Computed values

Formula & System & Functional & Remark & Initial mean ICOHP of intact N–Si backbonds, surface N later bonded to 1 added H [eV] & ICOHP_avg,after of retained N–Si back bonds for surface N coordinated by 1 added H [eV] \\
\hline
β-Si3N4(0001) with 6.0 OH and 6.0 NH per nm², after adsorbing 1.3 HCl per nm² & 1.50 nm² cell & r²SCAN+rVV10 & a rebuilt layer, which a real surface needn't reach; from a provisional projection; the starting surface has a lower form & -8.25 & -8.51 \\